Calculations on CsLiGeF6 (P312) with SevenNet-l3i5 (machine-learned potential) (remark: without LO-TO splitting) yield a highest-frequency Γ mode without LO–TO splitting of 565 cm^-1.
Calculations on Sc3HfZn4 (P4/mmm, #123) with vdW-DF3-opt1 yield a V/N of 17.7 Å³ per atom.
Calculations on TaAu5 (C2/m) (+1.5% biaxial strain in the (001) plane) with r2SCAN meta-GGA yield a cell parameter a of 12.50 Å, a cell parameter along the b axis of 2.918 Å, a unit cell dimension c of 6.047 Å, a mass per unit volume of 18.17 g/cm3, a mean nearest-neighbour distance of 2.852 Å and a min. Ta–1NN distance of 2.841 Å.
With DFT (PBEsol), we obtain for famatinite-type In3GaAs4 a formation enthalpy of -0.22 eV per atom.